- CdCl2-type NiCl2 (space group R-3m): rev-vdW-DF2 (remark: open d shells are described poorly without a U) ω_max (no LO–TO splitting) 262 1/cm, phonon zero-point energy 0.035 eV/atom, lattice vibrational entropy at T = 298 K per mol of formula units 91.7 J/(mol K)
- rutile-type IrO2: rev-vdW-DF2 ω_max (no LO–TO splitting) 750 1/cm, phonon zero-point energy 0.078 eV/atom, lattice vibrational entropy at T = 298 K per mol of formula units 48.7 J/(mol K)